Computed values

* amorphous SiO$_2$ with 4.1 OH/nm², reaction C11H19O2* + H* → Hthd at a full inhibitor layer of 2,2,6,6-tetramethyl-3,5-heptanedione (enol) (bound by Hthd + OH* → C11H19O2* + H2O; 1.4 per nm²), 1.45 nm² periodic slab model: transition-state theory on r2SCAN+rVV10 (remark: this method missed its lab check on layers' densities and losses; one patch of a glass that a learned potential made; the reference surface relaxed to a lower form; the slab has a lower form) log10[k$_{des}$(product) (s⁻¹)] at 250 °C 7.8